a lone Ru adatom on the Cr-alloyed W(110) surface, with Cr in 25% of top-layer sites was studied in PBEsol (remark: the same calculation in r2SCAN+rVV10 missed its lab check on metal adatoms; the added element's arrangement is assumed), where its adsorption energy from the free atom (negative if bound) equals -7.779 eV. Within HSE06, arsenic on the oxygen site (As_O) in alpha-quartz SiO2 (P3221) (net spin 0 μB at charge +3 and 1 μB at charge +2) (remark: it has rearranged away from the named sites; an unsure charge correction; a lower state was found) is found to have a mass-weighted displacement ΔQ between the charge states (+3/+2) of 6.14 amu^½ Å and a largest displacement of an atom between the charge states (+3/+2) of 0.58 Å. Within ωB97M-V//ωB97X-D3(BJ), the gas-phase dissociation Zn(SMe)2⁺ → Zn(SMe)⁺ + SMe (remark: not checked against measurements) is found to have a dissociation energy at 0 K of 2.34 eV. heavily doped β-Ga2O3 (C2/m) in which Ta occupies 1.67% of the Ga positions (N_Ta = 6.3×10²⁰ cm⁻³) (periodic array of neutral dopants, site beside 6 O, at the undoped r2SCAN lattice) was studied in r2SCAN (remark: the same calculation in HSE06 missed its lab check), where its change from spin-orbit coupling in the optical effective mass (undoped host with as many electrons in rigid bands) equals 0.0 %. Within HSE06 (relaxed in HSE06), the N dopant at the O site of amorphous In-Ga-O with cation ratio In:Ga = 1:2 (at an O site originally bonded to Ga at 1.79 Å, Ga at 1.83 Å, Fermi level at the conduction band minimum, against ½N2 and ½O2) (remark: a learned potential made the glass; not checked against measurements, and a related check on crystals missed; one site in one model) is found to have a formation energy (charge +1) of 5.43 eV, a formation energy (charge 0) of 4.60 eV and a formation energy (charge -1) of 3.56 eV. Butylsilane adsorbed on amorphous Si3N4 surface with 4.3 NH2 nm⁻² and 4.3 NH nm⁻² (1.16 nm² cell, gas at 10 Pa) was studied in transition-state theory on ωB97M-V//r²SCAN+rVV10 (remark: not checked against measurements; one patch of a glass that a learned potential made; the slab has a lower form), where its log10 of the equilibrium fractional coverage by the intact molecule, ignoring reactions (250 °C) equals -6.6. Within optB88-vdW//rev-vdW-DF2, SiH3OC(CH3)(CHC(CH3)(O)) adsorbed on Si-terminated CoSi2(111) (remark: the same calculation in rev-vdW-DF2 missed its lab check; a lower, chelated state may have been missed) is found to have an adsorption energy (negative if bound) of -1.25 eV and a formation energy (against CH4(g), H2O(g), SiH4(g) and H2(g)) of 3.75 eV. Within r²SCAN + defect scattering theory, fluorine on the zirconium site (F_Zr) in ZrSi2 (Cmcm) (remark: not checked against measurements; may not be converged with the cell's size; a host atom left its site as it relaxed) is found to have a residual resistivity in the dilute limit (averaged over directions) of 53.6 μΩ cm per at.%, a residual resistivity in the dilute limit (along a) of 41.3 μΩ cm per at.%, a residual resistivity in the dilute limit (along b) of 87.2 μΩ cm per at.% and a residual resistivity in the dilute limit (along c) of 32.5 μΩ cm per at.%. LaLuO3 (Pnma) was studied in DD-PBE0 on r²SCAN+rVV10 geometries (remark: 4f levels left out), where its calculated band gap equals 6.97 eV. Measurements on it find an optical gap of 5.6 eV (perovskite). Within ωB97M-V//ωB97X-D3(BJ), gaseous Mo(PhEt)⁻ (doublet, anion of: (ethylbenzene)molybdenum) is found to have an electronic energy of the quartet relative to the doublet of 0.36 eV. Within HSE06-D3(BJ)//r²SCAN+rVV10, the reaction Ru(CO)3(tmm·H)* + H2 → Ru(CO)2(tmm·H)(H2)* + CO on amorphous TiO2 (4.1 OH per nm²) with Ru(tmm)(CO)3 chemisorbed as O-Ru(CO)3(tmm·H)* via H transfer from O-H* to the tmm ligand (1.46 nm² cell) (remark: not checked against measurements; a lower path may exist; one patch of a glass that a learned potential made) is found to have an activation barrier (from the adsorbed state) of 1.43 eV and a transition-state energy (relative to the separated reactants) of 1.33 eV. The reaction Si-N + NH3 → Si-NH2 + H-N of one molecule with one Si-N bond in hydrogenated amorphous silicon carbonitride (a-SiCN:H, 21 at.% H, Si46N32C26H28 cell) (at one 1.79 Å bond picked for a low transition state and for a low product, with the attacked Si bonded to 1 H and 3 N, and the leaving N to 3 Si at angles of 89° and 120° to the bond) was studied in r²SCAN on r²SCAN+rVV10 geometries (remark: not checked against measurements; the glass is a bond-switching model; this glass's gap and easiest reactions may be those of defects), where its energy of the molecule beside the bond before it reacts (relative to the free gas and the empty glass) equals 0.46 eV. ZrO2 (polar orthorhombic, No. 29) doped with Y on 12.5% of cation sites and F on 6.25% of anion sites (stress-free, one quasi-random Zr28Y4O60F4 cell, single domain, axis 1 the long one and 3 along the polarization as counted from fluorite) was studied in LDA (remark: not checked against measurements), where its piezoelectric constant e33 equals -1.47 C/m², its piezoelectric constant e31 equals -0.87 C/m², its piezoelectric constant e32 equals -1.34 C/m², its piezoelectric constant e15 equals -0.10 C/m² and its piezoelectric constant e24 equals 0.71 C/m². Within r2SCAN, an O atom (neighbours Ga at 1.81 Å (which has 3 O), Zn at 1.98 Å (4 O), In at 2.12 Å (5 O); 2.85 Å from the defect) at an O vacancy (charge +1; the missing O was bonded to 1 In, 1 Ga and 2 Zn; nearest metals Ga at 1.9 Å, In at 2.2 Å, Zn at 2.4 Å, Zn at 2.6 Å and Ga at 3.4 Å) in InGaZnO4 (amorphous, quench rate = 270 K/ps) (remark: not checked against measurements; a learned potential made the glass; this form is never the stable one in HSE06) is found to have an isotropic ¹⁷O hyperfine coupling of -44.9 MHz, a principal ¹⁷O hyperfine value (smallest in size) of -34.3 MHz, a principal ¹⁷O hyperfine value (middle in size) of -34.9 MHz and a principal ¹⁷O hyperfine value (largest in size) of -65.6 MHz. the dissociative (e,2e) ionization of gas-phase W(C6H6)(CO)2 to CO⁺ and neutral W(C6H6)(CO) was studied in B2GP-PLYP-D3(BJ)//ωB97X-D3(BJ) (remark: not checked against measurements), where its thermochemical threshold energy at 0 K equals 16.59 eV. Within r²SCAN+rVV10, t-phase Hf0.5Zr0.5O2 (P42/nmc) with 18.8% Nd (cation-site basis) and 4.69% compensating O vacancies (O-site basis) (stress-free, one quasi-random Hf13Zr13Nd6O61 cell) (remark: the tetragonal cell is distorted, and is tetragonal only on average; nearer to cubic than to tetragonal) is found to have a mean Bader charge of Nd of 2.22 e, a mean Bader charge of Hf of 2.72 e, a mean Bader charge of Zr of 2.68 e and a mean Bader charge of O of -1.37 e. the pre-reaction complex of the gas-phase protolysis MoO2I2 + CH3OH → MoO2(CH3O)I + HI (singlet) was studied in PW6B95-D3(BJ)//ωB97X-D3(BJ) (remark: not checked against measurements), where its enthalpy at 298 K relative to the separated reactants equals -38.5 kJ/mol. An oxygen interstitial (O_i) in sapphire (Al2O3) (net spin 1 μB at charge -1 and 0 μB at charge -2) was studied in HISS (remark: one charge is never the lowest (negative U); such barriers missed their lab check, and real ones can be far lower), where its classical capture barrier from the configuration-coordinate curves (electron capture at charge -1) equals 0.39 eV, its Marcus capture barrier (electron capture at charge -1) equals 0.33 eV and its Marcus capture barrier (hole capture at charge -2) equals 0.12 eV. The reaction AsH3(g) → AsH2* + H* (dissociative adsorption) at the two atoms of one dimer (bare Ge and bare Ge) on otherwise Cl-terminated Ge(001)-(2×1) (2.56 nm² cell) was studied in r²SCAN+rVV10 (remark: not checked against measurements), where its adsorption energy before reaction (negative if bound) equals -1.27 eV and its reaction energy (from the separated reactants to the product) equals -1.96 eV. F2/NiAl(110), clean surface (coverage 1.08 per nm², reacted: split into 2 × F (on Al), 1 F-F bond opened) was studied in r²SCAN+rVV10, where its nonlocal dispersion term of the adsorption energy equals -0.12 eV. Within r²SCAN+rVV10//rev-vdW-DF2, the reaction Ti(C2H5)Cl3* → Ti(C2H4)Cl3* + H* on Al-terminated Al3Ti(110) (remark: the same calculation in rev-vdW-DF2 missed its lab check; may include the slab's own magnetism; the program warned about an electronic state; further bonds break past the saddle) is found to have an activation barrier from the adsorbed reactant of 0.90 eV. Within rev-vdW-DF2, P in place of one Cu atom 3.6 Å below the Cu(100) surface is found to have a height of P above the clean surface's top atoms of -3.57 Å, a displacement of P from the lattice site of 0.01 Å, a distance from P to the nearest Cu of 2.54 Å, a Bader charge of P of -0.43 e and a largest displacement of a host atom of 0.05 Å. Within r2SCAN, an O atom (bonded to 1 Ga and 3 Zn; 3.51 Å from the defect) at interstitial H (charge -1; as a hydroxyl; nearest metals Zn at 2.4 Å, Zn at 2.4 Å, Ga at 2.5 Å, Zn at 2.6 Å and Ga at 2.8 Å) in amorphous In-Ga-Zn oxide (In:Ga:Zn = 4:2:3) (remark: not checked against measurements; a learned potential made the glass; it may ionize in a larger cell; metals trap two of the electrons, and in HSE06 such forms are almost never as stable as charge +1; without the cell's charged background, about 0.2 eV higher per unit of positive charge; with the core hole its sign may differ) is found to have an initial-state O 1s binding-energy shift (relative to its element's mean in the defect-free film) of 0.26 eV and an initial-state O 1s binding-energy shift (relative to the same atom without the defect) of -1.15 eV. Within HSE06, a substitutional tantalum atom (Ta_Si) in Si-I (with the pure elements as reservoirs) (remark: a hybrid suits this metal reservoir poorly; not checked against measurements) is found to have a formation energy with Fermi level in mid gap of 3.60 eV, a most stable charge with Fermi level in mid gap of 0.00 e, a formation energy with Fermi level at valence band top (charge +1) of 3.30 eV, a formation energy with Fermi level at valence band top (charge 0) of 3.60 eV and a formation energy with Fermi level at valence band top (charge -1) of 4.42 eV.